DFT results

Ag1 Bi2 Cu1 Ni4 in Pm | DFT (r2SCAN) | N(E) within ~0.2 eV of EF: 0.686 states/eV per atom
wurtzite cadmium(II) sulfide | Stillinger-Weber (force field) | lowest zone-center optical phonon frequency (negative if imaginary): 96.47 1/cm
GaNbC2 in P63mc | MACE-MPA-0+D3(BJ) (machine-learned potential) | lowest zone-center optical phonon frequency (negative if imaginary): 62.98 1/cm
Ge1 Hf1 O8 Zr2 in Pmm2 | DFT (PBE) | electron effective mass m*: 0.36 m_e
B1 N2 Sc1 in P3m1 | LAK | harmonic average of the effective mass of holes over crystal directions: 1.050 m_e
O5 S1 Ti1 in Pnma, +3% shear strain between [100] and [001] | hybrid DFT (HSE06) | computed E_gap: 3.60 eV
Ga1 In1 N4 Y2 in Cm | hybrid DFT (HSE06) | computed minimum direct band gap: 1.851 eV
Al1 Ga1 In1 N3 in P3m1 | HSE06@PBE | computed E_gap: 1.94 eV